First-principles data

When a defect pair of a Ga-on-Si substitution and a Be-on-Si substitution in 4H-carborundum in P63mc (4H polytype, charge -1, on the Si site with 4 C at 1.89 to 1.90 Å, atom: C with 2 Si at 1.83 Å, 1 Be at 1.84 Å and 1 Ga at 2.06 Å, 1.8 Å from the defect) is calculated with r²SCAN ΔSCF (remark: such values missed their lab check; the ground state's spin is unsure), the initial-state part of the C 1s shift (relative to the same site in the perfect crystal) is -0.32 eV.
We ran r²SCAN ΔSCF on r²SCAN+rVV10 geometries on a C atom (in C5HF6O2; bonded to O and 2 C; one of 2 alike) of reacted hexafluoroacetylacetone (enol) (split into C5HF6O2 (on Y) and H (on O)) on surface-fluorinated bixbyite Y2O3(111) (3.1 F_br/nm²) (coverage 0.52 per nm²) (remark: not checked against measurements; other products may be lower) and found that its initial-state part of the C 1s shift (relative to C bonded to O and 2 C in gaseous Hhfac, a mean over 2 such atoms) is -0.48 eV.
We ran r²SCAN ΔSCF on r²SCAN+rVV10 geometries on a C atom (in C6H20N4Ta; bonded to 3 H and N; one of 6 alike) of the adsorbed product of the step N-Ta(NMe2)4* + NH3 → N-Ta(NH2)(NMe2)3* + HNMe2 (earlier: Ta(NMe2)5 binds at N-H and loses NMe2 as HNMe2) on β-Si3N4(0001) (6.0 NH2/nm², 6.0 NH/nm²) (coverage 0.67 per nm²) (remark: not checked against measurements; the product may have lower forms) and found that its initial-state part of the C 1s shift (relative to C bonded to 3 H and N in gaseous Ta(NMe2)5) is -0.17 eV.
When a C atom (in CHO2; bonded to H and 2 O) of reacted HCOOH (split into CHO2 (on Ga) and H (on O)) on hydroxylated β-Ga2O3(010), with 5.8 terminal OH and 5.8 bridging OH per nm² (coverage 0.73 per nm²) is calculated with r²SCAN ΔSCF on r²SCAN+rVV10 geometries (remark: not checked against measurements; other products may be lower), the initial-state part of the C 1s shift (relative to C bonded to H and 2 O in gaseous HCOOH) is -0.09 eV.
We ran r²SCAN ΔSCF on r²SCAN+rVV10 geometries on a C atom (bonded to O and 2 C; one of 3 alike) of intact adsorbed Ir(acac)3 on clean Ir(111) (coverage 0.63 per nm²) (remark: not checked against measurements) and found that its initial-state part of the C 1s shift (relative to C bonded to O and 2 C in gaseous Ir(acac)3, after adding the adsorbate-free surface's work function) is 2.07 eV.
We ran r²SCAN ΔSCF on r²SCAN+rVV10 geometries on a C atom (in C4H11N2Sb; bonded to 3 H and N; C-N 1.47 Å; one of 2 alike) of the adsorbed product of the step O-Sb(NMe2)2* + H → O-Sb(NMe2)(NMeCH2)* + H2 (earlier: Sb(NMe2)3 binds at O-H and loses NMe2 as HNMe2) on (101) face of alpha-cristobalite SiO2 carrying 4.9 hydroxyls per square nanometre as single silanols (coverage 0.61 per nm²) (remark: not checked against measurements; the product may have lower forms) and found that its initial-state part of the C 1s shift (relative to C bonded to 3 H and N in gaseous Sb(NMe2)3) is 0.92 eV.
When a C atom (in C6H18HfN3; bonded to 3 H and N; one of 6 alike) of the adsorbed product of the step N-H* + Hf(NMe2)4 → N-Hf(NMe2)3* + HNMe2 on NH-terminated TiN(111) (1 ML of NH on the sites of the next N layer) (coverage 1.08 per nm²) is calculated with r²SCAN ΔSCF on r²SCAN+rVV10 geometries (remark: not checked against measurements; an idealized termination; the product may have lower forms), the initial-state part of the C 1s shift (relative to C bonded to 3 H and N in gaseous Hf(NMe2)4, a mean over 8 such atoms, after adding the adsorbate-free surface's work function) is -1.10 eV.
When a C atom (bonded to 2 H, N and C) of intact adsorbed BuNH2 on clean Co(0001) (coverage 1.19 per nm²) is calculated with r²SCAN ΔSCF on r²SCAN+rVV10 geometries (remark: not checked against measurements), the initial-state part of the C 1s shift (relative to C bonded to 2 H, N and C in gaseous BuNH2, after adding the adsorbate-free surface's work function) is 1.81 eV.